* CaMgSe2 [P4/mmm, tetragonal]: DFT (LDA) (remark: doubtful: it includes the strain energy of another functional's geometry) E_mix (ref. MgSe and CaSe, both Fm-3m) 54.70 meV/atom